- abstraction reaction Al(C2H5)3 + Cl → Al(CH3CH)(C2H5)2 + HCl in the gas phase: ωB97X-D3(BJ) Al Hirshfeld charge (first product) 0.53 e, Cl-H bond length in the second product (bond formed by the reaction) 1.28 Å, Mayer bond order of the second product's new chlorine–hydrogen bond 0.99, Hirshfeld charge on Cl in the second product -0.13 e